With DFT-r2SCAN, we obtain for Pd$_8$As$_2$P (C2/m) an energy of formation of -0.41 eV per atom.
Calculations on LaRuCoB$_2$ (I$\bar{4}$m2) with r2SCAN+rVV10 yield an energy of formation of -0.48 eV per atom.
With revTPSS, we obtain for LaPd$_2$Rh$_2$Hg (Imm2) an energy of formation of -0.41 eV per atom.
With rVV10, we obtain for Hf2SeTe3 (Pm) an energy of formation of -0.88 eV per atom.
Calculations on Ni$_2$AgIn (P$\bar{3}$m1) with r2SCAN+rVV10 (remark: doubtful: it includes the strain energy of another functional's geometry) yield an energy of formation of 0.10 eV per atom.
With PET-OMAD-S (machine-learned potential), we obtain for NbMoWSe$_6$ (Cm) (remark: doubtful: it includes the strain energy of another functional's geometry) an energy of formation of -0.74 eV per atom.
Calculations on Mo2InGaO8 (Imm2) with DFT-r2SCAN yield an energy of formation of -2.00 eV per atom.
Calculations on KNa$_2$GaH$_6$ (Fm$\bar{3}$m) with PBEsol+D3(BJ) yield an energy of formation of 0.02 eV per atom.